HfO4V (space group I-4m2, no. 119) (started as Imm2) was studied in DFT-LDA, where its D(E) averaged from about 0.2 eV below to about 0.2 eV above E_F equals 0.536 states/eV per atom, its spin polarization near E_F equals 88.66 %, its maximum local spin moment equals 0.871 μ_B and its E − E(I-4m2) equals 0.06 meV/atom.
Bi5Hf3La (space group P-62m, no. 189) was studied in RPBE, where its D(E) averaged from about 0.2 eV below to about 0.2 eV above E_F equals 0.549 states/eV per atom.